SrCaLa2Co (space group P4/mmm) was studied in r²SCAN, where its shortest La–Co bond length equals 2.69 Å, its shortest Sr–Co bond length equals 3.13 Å and its shortest Sr–Ca bond length equals 3.81 Å. YbK₂I₄ (space group I4/mmm) was studied in r2SCAN+rVV10, where its shortest Yb–I bond length equals 3.00 Å and its shortest K–I bond length equals 3.39 Å.